Calculated properties

ωB97M-V//ωB97X-D3(BJ) run on gaseous RuF, name: ruthenium monofluoride (remark: not checked against measurements; includes a large, rough spin-orbit shift) finished: IE_v = 8.41 eV, adiabatic ionization energy = 8.32 eV
rev-vdW-DF2 run on splitting of chemisorbed AlH(CH₃)₂Br into adsorbed AlH(CH₃)₂ and a bromine adatom on Al-terminated Al₃Ta(110) (remark: this method missed its lab check; the barrier may be too low, as DFT didn't follow the whole path) finished: forward barrier E_a,fwd, referenced to the adsorbed reactant = 0.49 eV
HSE06 (relaxed in HSE06) run on O-site F in amorphous In-Ga mixed oxide ([In]:[Ga] = 1:2), at an O site originally bonded to Ga at 1.85 Å, In at 2.12 Å, In at 2.19 Å, Ga at 2.21 Å, Fermi level at the conduction band minimum, against ½F2 and ½O2 (remark: a learned potential made the glass; not checked against measurements; one site in one model; the ion has left its site, so it's more like an interstitial near a neutral vacancy) finished: formation energy of the defect in the -1 charge state = 0.87 eV
CCSD(T)//ωB97X-D3(BJ) run on gas-phase dissociation AlH2(OEt) → AlH(OEt) + H (remark: not checked against measurements) finished: bond dissociation energy D_0 = 3.61 eV
LAK + Landauer transport run on Σ57 (774)[1-10] symmetric tilt grain boundary in bcc W (remark: the same calculation in r2SCAN missed its lab check) finished: areal resistance = 1.84 fΩ m², electron reflection coefficient R (mean) = 57.3 %, Landauer–Büttiker conductance per unit area = 0.3109 ×10¹⁵ S/m²
PBEsol run on bixbyite In₂O₃ [Ia-3, no. 206], interstitial boron diffusion, path: the lowest for long-range travel, charge +3 (remark: a rival form or path lies close; not checked against measurements) finished: lowest principal value of the migration dipole tensor, P_saddle − ⟨P_ground⟩ with the ground state averaged over its orientations (positive when it dilates the lattice) = -10.4 eV, second-largest eigenvalue of the migration dipole tensor P_sad − ⟨P_gs⟩, ground state averaged over its orientations, positive sign for dilation = -0.6 eV, highest principal value of the activation elastic dipole tensor (saddle point minus orientation-averaged ground state, positive for expansion) = 4.6 eV
r²SCAN-D4/SMD//B3LYP-D4 run on the aqueous cleavage of the Ge-O bond of GeCl2(OH)-OGeH3 (a cluster model of GeO2) by HF, 3 further explicit waters, etchant at 1 mol/L, associative path (remark: this method missed its lab check; the vibrations don't confirm a saddle) finished: Δ‡G at 25 °C (greatest increase from the reactants or any preceding local minimum) = 38.4 kJ mol⁻¹, log10(k_Eyring/s⁻¹) per bond at 25 °C with 1 mol/L etchant = 6.1
DD-r²SCAN run on beta-Ga₂O₃ [C2/m, no. 12], point defect S_{O}, lowest-energy configuration for each charge state (remark: not checked against measurements) finished: defect relaxation volume in charge state +2 at E_F = E_VBM = 10.6 Å³, relaxation volume at charge +2, Fermi level at the bottom of the conduction band = 24.9 Å³, gradient of formation energy against tensile biaxial strain, (001) plane, charge +2, p-type limit (E_F at VBM) = -95 meV/%, strain sensitivity of the charged-state formation energy at the VBM, q = +2, uniaxial tensile stress along [100], signed per unit tensile strain = 37 meV/%
CCSD(T)//ωB97X-D3(BJ) run on the gas-phase dissociation FeBr2(CO) → FeBr2 + CO (remark: not checked against measurements) finished: bond dissociation energy D_0 = 0.55 eV
r²SCAN-D4/SMD//B3LYP-D4 run on cleavage of the Si–O bond by aqueous HF₂⁻ in the Si(OH)F₂-OSiH₃ cluster model of SiO₂, 3 additional explicit H₂O, etchant at 1 mol L⁻¹, associative reaction path (remark: this method missed its lab check) finished: Δ‡G at 25 °C (greatest increase from the reactants or any preceding local minimum) = 29.3 kJ mol⁻¹, log10(k_Eyring/s⁻¹) per bond at 25 °C with 1 mol/L etchant = 7.7
r²SCAN+rVV10 run on Mo(110)/w-Al₀.₆₇Sc₀.₃₃N(0001)/Mo(110) capacitor in short circuit, 8 cation planes thick, ordered alloy with zigzag chains of the rarer cation, bcc Mo strained to fit the film, abrupt single-domain model, with 1 N added for each outermost cation at its top interface, polarized away from the top interface, at the interface that the polarization points away from (remark: not checked against measurements; an electrode reconstructed) finished: areal number density of film Sc to electrode Mo contacts = 10.9 per nm², minimum Sc(film)–Mo(electrode) interatomic distance d_min = 3.15 Å, average contact length d_avg from scandium in the film to molybdenum in the electrode = 3.38 Å
r2SCAN run on interstitially incorporated Sb in amorphous WN, initially placed in the largest voids and relaxed, averaged over sites (remark: this method missed its lab check; a learned potential made the glass; a lower path may be missing; the glass settled further at some sites; single hops understate the barrier to diffusion) finished: single-hop diffusion barrier, easiest hop = 2.51 eV, solution energy at the transition state of the lowest-barrier hop (bulk Sb reference) = 4.40 eV